tetragonal Al2GaP3 (I-4m2)
functional: DFT-PBEsol
configurational energy (C222 ordering taken as zero): -0.580 meV/atom

orthorhombic PbSi2Ge3 (F222)
functional: DFT-r2SCAN
remark: doubtful: it includes the strain energy of another functional's geometry
configurational energy (C222 ordering taken as zero): 2.601 meV/atom